Calculated properties

Crystal & Space group & Theory & Remark & Mixing enthalpy with respect to Cm InGaSeTe and Cm InGaSTe [meV per atom] \\
\hline
Ga3In3Se2STe3 & P1, triclinic & DFT-LDA & doubtful: it includes the strain energy of another functional's geometry & -0.403 \\